First-principles data

With r2SCAN, we obtain for rhombohedral calcium gallium oxide (CaGa10O16) (R3m, No. 160) a crystal density of 5.65 g/cm³, a decomposition energy (negative if stable) of 49 meV/atom and a cohesive energy per atom of 4.91 eV/atom.